First-principles data

CuMnO3 (space group P-1), at 600 K; r²SCAN+U; median free path (heat carriers) 24 nm; median speed (heat carriers) 3.7 km/s; median lifetime (heat carriers) 5.4 ps